Calculated properties

r²SCAN+rVV10 run on hydrogenated amorphous silicon carbonitride (SiCN:H) with 39% H (modelled as Si36N22C28H54), reaction Si-C + HCl → Si-Cl + H-C of one molecule with one Si-C bond, at one 1.85 Å bond picked as typical, with the attacked Si bonded to 1 H, 1 N and 2 C, and the leaving C to 1 H and 3 Si at angles of 106°, 110° and 116° to the bond (remark: this method missed its lab check on reaction energies; the glass is a bond-switching model) finished: reaction free energy ΔG (T = 25 °C, p = 1 bar for each gas) = 1.46 eV, reaction free energy ΔG (T = 400 °C, p = 1 bar for each gas) = 2.04 eV, reaction free energy ΔG (T = 900 °C, p = 1 bar for each gas) = 2.79 eV